Computed values

Calculations on the (001) surface plane of intermetallic MgYSc (space group P4/nmm, #129) (13.8-Å-thick slab) with DFT-PBEsol yield a work function φ of 2.84 eV.
Calculations on the (110) surface plane of scandium zinc nitride Sc3ZnN (space group Cmcm, #63) (12.5-Å-thick slab) with DFT-PBEsol yield a work function φ of 2.96 eV.
With GAM, we obtain for a 2D form of GeNb4Se8 (space group C2/m, #12) (2 ML) a work function φ of 5.29 eV.
Calculations on the (100) surface plane of intermetallic V7Mo2 (space group C2/m, #12) (13.5-Å-thick slab) with DFT-PBEsol yield a work function φ of 3.94 eV.
Calculations on a (0001) slab of intermetallic Mn2Ga2Sn (~15 Å thick, indexed on the ordered crystal's axes, outermost Ga replaced by Cd) with DFT-PBEsol yield a work function φ of 3.94 eV.
Calculations on the (100) surface of Co2NiAg (space group I4/mmm) (7.1 Å film) with DFT-r2SCAN yield a work function φ of 4.43 eV.
With vdW-DF3-opt1, we obtain for the (010) surface plane of calcium gold germanide Ca2AuGe2 (space group C2/m, #12) (8.9-Å-thick slab) a work function φ of 3.59 eV.
With DFT-r2SCAN, we obtain for the (010) surface of Pt5Pd4 (space group Immm) (12.4 Å film) a work function φ of 5.18 eV.